{"formula": "amorphous InGaZnO_x (In/Ga/Zn molar ratio 1/3/6)", "case": "Zn atom (neighbours O at 1.92, 1.93, 1.99 and 2.08 Å; nearest metal Zn at 2.84 Å; 4.91 Å from the defect) at an O vacancy holding one H (charge 0; as H on metal; the missing O was bonded to 1 Ga and 3 Zn; nearest metals Ga at 1.8 Å, Zn at 1.9 Å, Zn at 2.4 Å, Zn at 2.7 Å and Ga at 2.9 Å)", "xc": "r²SCAN", "remark": "not checked against measurements; a learned potential made the glass; it may ionize in a larger cell; the isotropic part lacks core polarization; this form is never the stable one in HSE06", "isotropic ⁶⁷Zn hyperfine coupling [MHz]": 24.7, "principal ⁶⁷Zn hyperfine value (smallest in size) [MHz]": 23.7, "principal ⁶⁷Zn hyperfine value (middle in size) [MHz]": 24.1, "principal ⁶⁷Zn hyperfine value (largest in size) [MHz]": 26.4}
{"formula": "amorphous InGaZnO_x (In/Ga/Zn molar ratio 1/4/1)", "case": "Zn atom (neighbours O at 1.88, 1.99, 2.10, 2.12 and 2.39 Å; H at 1.77 Å; nearest metal Ga at 2.70 Å; 1.77 Å from the defect) at an O vacancy holding two H (charge +1; as two H on metals; the missing O was bonded to 3 Ga and 1 Zn; nearest metals Ga at 1.8 Å, Ga at 2.0 Å, Ga at 2.4 Å, Zn at 2.5 Å and Ga at 3.5 Å)", "xc": "HSE06 on r2SCAN geometries", "remark": "a learned potential made the glass; the structure isn't a minimum in HSE06; the isotropic part lacks core polarization; this form is never the stable one in HSE06", "isotropic ⁶⁷Zn hyperfine coupling [MHz]": -26.9, "principal ⁶⁷Zn hyperfine value (smallest in size) [MHz]": -5.5, "principal ⁶⁷Zn hyperfine value (middle in size) [MHz]": -28.6, "principal ⁶⁷Zn hyperfine value (largest in size) [MHz]": -46.6}
{"formula": "InGaZnO4 in a low-density amorphous state at 5.24 g/cm³", "case": "Zn atom (neighbours O at 1.97, 2.03, 2.05 and 2.10 Å; H at 1.76 Å; nearest metal Ga at 3.12 Å; 1.76 Å from the defect) at interstitial H (charge 0; as H on metal; nearest metals Zn at 1.7 Å, Zn at 1.8 Å, In at 3.0 Å, Zn at 3.1 Å and Ga at 3.5 Å)", "xc": "HSE06 on r2SCAN geometries", "remark": "a learned potential made the glass; the structure isn't a minimum in HSE06; the isotropic part lacks core polarization; this form is never the stable one in HSE06", "isotropic ⁶⁷Zn hyperfine coupling [MHz]": -63.4, "principal ⁶⁷Zn hyperfine value (smallest in size) [MHz]": -48.9, "principal ⁶⁷Zn hyperfine value (middle in size) [MHz]": -63.1, "principal ⁶⁷Zn hyperfine value (largest in size) [MHz]": -78.2}
{"formula": "non-crystalline Ga-Zn oxide of metal composition Ga:Zn = 1:5", "case": "Zn atom (neighbours O at 1.98, 2.01 and 2.02 Å; nearest metal Zn at 2.58 Å; 1.64 Å from the defect) with the most spin in its sphere at an O vacancy (charge +1; the missing O was bonded to 4 Zn; nearest metals Zn at 1.6 Å, Zn at 2.1 Å, Zn at 2.7 Å, Zn at 2.7 Å and Ga at 3.2 Å)", "xc": "r²SCAN", "remark": "not checked against measurements; a learned potential made the glass; the isotropic part lacks core polarization; this form is never the stable one in HSE06", "isotropic ⁶⁷Zn hyperfine coupling [MHz]": 288, "principal ⁶⁷Zn hyperfine value (smallest in size) [MHz]": 275, "principal ⁶⁷Zn hyperfine value (middle in size) [MHz]": 281, "principal ⁶⁷Zn hyperfine value (largest in size) [MHz]": 309}
{"formula": "amorphous InGaZnO_x (In/Ga/Zn molar ratio 1/1/2)", "case": "Zn atom (neighbours O at 1.89, 1.89 and 1.98 Å; nearest metal Zn at 2.65 Å; 4.63 Å from the defect) at an O vacancy holding one H (charge 0; as H on metal; the missing O was bonded to 1 In, 1 Ga and 2 Zn; nearest metals Zn at 1.9 Å, Ga at 2.0 Å, In at 2.1 Å, Zn at 2.3 Å and Zn at 3.4 Å)", "xc": "LAK on r2SCAN geometries", "remark": "not checked against measurements; a learned potential made the glass; it may ionize in a larger cell; the isotropic part lacks core polarization; this form is never the stable one in HSE06", "isotropic ⁶⁷Zn hyperfine coupling [MHz]": 69.6, "principal ⁶⁷Zn hyperfine value (smallest in size) [MHz]": 61.7, "principal ⁶⁷Zn hyperfine value (middle in size) [MHz]": 62.9, "principal ⁶⁷Zn hyperfine value (largest in size) [MHz]": 84.3}
{"formula": "amorphous Ga-Zn oxide (Ga:Zn = 1:1)", "case": "Zn atom (neighbours O at 1.89, 1.99 and 2.00 Å; nearest metal Zn at 2.85 Å; 2.96 Å from the defect) at an O vacancy (charge +1; the missing O was bonded to 2 Ga and 1 Zn; nearest metals Ga at 1.7 Å, Ga at 2.9 Å, Zn at 3.0 Å, Ga at 3.0 Å and Ga at 3.7 Å)", "xc": "r²SCAN", "remark": "not checked against measurements; a learned potential made the glass; the isotropic part lacks core polarization; this form is never the stable one in HSE06", "isotropic ⁶⁷Zn hyperfine coupling [MHz]": 3.7, "principal ⁶⁷Zn hyperfine value (smallest in size) [MHz]": 3.4, "principal ⁶⁷Zn hyperfine value (middle in size) [MHz]": 3.5, "principal ⁶⁷Zn hyperfine value (largest in size) [MHz]": 4.3}
{"formula": "non-crystalline Ga-Zn oxide of metal composition Ga:Zn = 2:1", "case": "Zn atom (neighbours O at 1.89, 1.92, 2.13 and 2.14 Å; H at 1.93 Å; nearest metal Ga at 2.88 Å; 1.93 Å from the defect) at interstitial H (charge 0; as H on metal; nearest metals Zn at 1.8 Å, Zn at 1.9 Å, Zn at 2.8 Å, Zn at 3.1 Å and Ga at 3.3 Å)", "xc": "r²SCAN", "remark": "a learned potential made the glass; the isotropic part lacks core polarization; this form is never the stable one in HSE06", "isotropic ⁶⁷Zn hyperfine coupling [MHz]": -40.5, "principal ⁶⁷Zn hyperfine value (smallest in size) [MHz]": -34.1, "principal ⁶⁷Zn hyperfine value (middle in size) [MHz]": -38.7, "principal ⁶⁷Zn hyperfine value (largest in size) [MHz]": -48.7}
{"formula": "amorphous InGaZnO_x (In/Ga/Zn molar ratio 1/1/4)", "case": "Zn atom (neighbours O at 1.95, 1.96, 1.97 and 2.01 Å; H at 1.77 Å; nearest metal Zn at 2.92 Å; 1.77 Å from the defect) at interstitial H (charge 0; as H on metal; nearest metals Zn at 1.8 Å, Zn at 2.0 Å, In at 2.4 Å, Zn at 2.6 Å and In at 3.0 Å)", "xc": "r²SCAN", "remark": "a learned potential made the glass; the structure isn't a minimum in HSE06; the isotropic part lacks core polarization; this form is never the stable one in HSE06", "isotropic ⁶⁷Zn hyperfine coupling [MHz]": -54.0, "principal ⁶⁷Zn hyperfine value (smallest in size) [MHz]": -36.9, "principal ⁶⁷Zn hyperfine value (middle in size) [MHz]": -55.7, "principal ⁶⁷Zn hyperfine value (largest in size) [MHz]": -69.5}
{"formula": "amorphous InGaZnO_x (In/Ga/Zn molar ratio 1/2/1)", "case": "Zn atom (neighbours O at 1.96, 1.96, 1.99 and 2.07 Å; nearest metal Ga at 3.00 Å; 4.67 Å from the defect) at an O vacancy (charge +1; the missing O was bonded to 1 In and 2 Ga; nearest metals Ga at 1.8 Å, Ga at 2.3 Å, In at 3.3 Å, In at 3.3 Å and Ga at 3.5 Å)", "xc": "HSE06 on r2SCAN geometries", "remark": "not checked against measurements; a learned potential made the glass; the isotropic part lacks core polarization; this form is never the stable one in HSE06", "isotropic ⁶⁷Zn hyperfine coupling [MHz]": 20.9, "principal ⁶⁷Zn hyperfine value (smallest in size) [MHz]": 20.1, "principal ⁶⁷Zn hyperfine value (middle in size) [MHz]": 20.3, "principal ⁶⁷Zn hyperfine value (largest in size) [MHz]": 22.2}
{"formula": "non-crystalline In-Zn oxide of metal composition In:Zn = 1:3", "case": "Zn atom (neighbours O at 1.90, 1.95, 2.03 and 2.14 Å; H at 2.02 Å; nearest metal Zn at 2.83 Å; 2.02 Å from the defect) at interstitial H (charge 0; as H on metal; nearest metals Zn at 1.7 Å, Zn at 2.0 Å, Zn at 2.0 Å, Zn at 2.7 Å and Zn at 3.1 Å)", "xc": "HSE06 on r2SCAN geometries", "remark": "a learned potential made the glass; the structure isn't a minimum in HSE06; the isotropic part lacks core polarization; this form is never the stable one in HSE06", "isotropic ⁶⁷Zn hyperfine coupling [MHz]": -22.9, "principal ⁶⁷Zn hyperfine value (smallest in size) [MHz]": -20.3, "principal ⁶⁷Zn hyperfine value (middle in size) [MHz]": -22.4, "principal ⁶⁷Zn hyperfine value (largest in size) [MHz]": -25.9}
{"formula": "amorphous Ga-Zn oxide (Ga:Zn = 1:2)", "case": "Zn atom (neighbours O at 1.91, 1.91 and 2.10 Å; nearest metal Zn at 2.77 Å; 2.08 Å from the defect) with the most spin in its sphere at an O vacancy (charge +1; the missing O was bonded to 4 Zn; nearest metals Zn at 1.8 Å, Zn at 2.0 Å, Zn at 2.1 Å, Ga at 2.9 Å and Zn at 3.0 Å)", "xc": "LAK on r2SCAN geometries", "remark": "not checked against measurements; a learned potential made the glass; the isotropic part lacks core polarization; this form is never the stable one in HSE06", "isotropic ⁶⁷Zn hyperfine coupling [MHz]": 183, "principal ⁶⁷Zn hyperfine value (smallest in size) [MHz]": 172, "principal ⁶⁷Zn hyperfine value (middle in size) [MHz]": 175, "principal ⁶⁷Zn hyperfine value (largest in size) [MHz]": 201}
{"formula": "non-crystalline In-Zn oxide of metal composition In:Zn = 1:5", "case": "Zn atom (neighbours O at 1.93, 1.96, 2.16 and 2.18 Å; H at 1.64 Å; nearest metal Zn at 2.83 Å; 1.64 Å from the defect) at interstitial H (charge 0; as H on metal; nearest metals Zn at 1.6 Å, Zn at 1.8 Å, In at 2.7 Å, Zn at 2.9 Å and Zn at 2.9 Å)", "xc": "LAK on r2SCAN geometries", "remark": "a learned potential made the glass; the structure isn't a minimum in HSE06; the isotropic part lacks core polarization; this form is never the stable one in HSE06", "isotropic ⁶⁷Zn hyperfine coupling [MHz]": -6.0, "principal ⁶⁷Zn hyperfine value (smallest in size) [MHz]": -11.4, "principal ⁶⁷Zn hyperfine value (middle in size) [MHz]": 12.5, "principal ⁶⁷Zn hyperfine value (largest in size) [MHz]": -19.3}